Simulation summary

Within HSE, Pb6Se2SBr6 [No. 12] (remark: doubtful: it includes the strain energy of another functional's geometry) is found to have a ΔH_mix relative to Pb2SeBr2 (R-3m) and Pb2SBr2 (R-3m) of 1.597 meV per atom.